Simulation summary

* bixbyite indium(III) oxide, In-site Ca, charge +1, spin 1, on the In site with 6 O at a mean 2.18 Å, about Ci symmetry, nucleus: In with 5 O at 2.08 to 2.21 Å, 2.55 Å from the atom with the most spin, mean of 2 alike: DD-PBE0 on HSE06 geometries (remark: a lower, rearranged state exists; the isotropic part lacks core polarization) Fermi contact hyperfine parameter a of ¹¹⁵In -105 MHz, axial component of the ¹¹⁵In hyperfine tensor, (A∥ − a_iso)/2 -1.36 MHz
* InGaZnO4 (IGZO) (space group No. 10), complex of In-site Hf and a vacancy on the In sublattice, Ga and Zn ordered in rows, charge -1, spin 1/2, on the In site with 6 O at a mean 2.19 Å and the In site with 6 O at a mean 2.19 Å, about C1 symmetry, nucleus: In with 6 O at 2.13 to 2.21 Å, 5.06 Å from the atom with the most spin: PBEsol on HSE06 geometries (remark: the isotropic part lacks core polarization) Fermi contact hyperfine parameter a of ¹¹⁵In -6.70 MHz, axial component of the ¹¹⁵In hyperfine tensor, (A∥ − a_iso)/2 0.27 MHz